compound, space group, functional, result
SrHfWO6, P-31c, r²SCAN, quadrupole coupling size (Hf) 714 MHz; highest NQR line (Hf) 153 MHz; field gradient Vzz (W) 0.159 ×10²¹ V/m²; field gradient's asymmetry (W) 0.00; field gradient Vzz (O) 1.32 ×10²¹ V/m²; field gradient's asymmetry (O) 0.98
Ba2Pd6ZnIn, R-3, r²SCAN, quadrupole coupling size (Pd) 166 MHz; highest NQR line (Pd) 49.0 MHz; field gradient Vzz (Zn) 11.1 ×10²¹ V/m²; field gradient's asymmetry (Zn) 0.00; quadrupole coupling size (Zn) 32.8 MHz; highest NQR line (Zn) 9.85 MHz
BiScCr2O6, R3, r2SCAN+U, quadrupole coupling size (Sc) 15.1 MHz; highest NQR line (Sc) 3.24 MHz
CaPd14Bi, P4/mmm, r²SCAN, quadrupole coupling size (Bi) 9.59 MHz; highest NQR line (Bi) 1.60 MHz
Ca2La2Sb2N, I4/mmm, r2SCAN+rVV10, quadrupole coupling size (La) 55.7 MHz; highest NQR line (La) 11.9 MHz; field gradient Vzz (Sb) -2.34 ×10²¹ V/m²; field gradient's asymmetry (Sb) 0.00; quadrupole coupling size (Sb) 30.7 MHz; highest NQR line (Sb) 9.20 MHz
Ba2Au3AlGe4, P-4m2, r²SCAN, quadrupole coupling size (Al) 5.65 MHz; highest NQR line (Al) 1.70 MHz
Ca6SbAs2I3, C2/m, r2SCAN+rVV10, quadrupole coupling size (As) 24.8 MHz; highest NQR line (As) 12.4 MHz
BaGa2Se4, I422, r2SCAN+rVV10, quadrupole coupling size (Ga) 5.22 MHz; highest NQR line (Ga) 2.85 MHz; field gradient Vzz (Se) -22.3 ×10²¹ V/m²; field gradient's asymmetry (Se) 0.37